DFT results

LAK on r2SCAN geometries gives an O atom (bonded to 2 In and 2 Zn at 1.97 to 2.19 Å) in InGaZnO₄ in the amorphous phase (defect-free, quenched sample 1) (remark: such values missed their lab check; a learned potential made the glass) a ¹⁷O QCC (C_Q) of -2.94 MHz.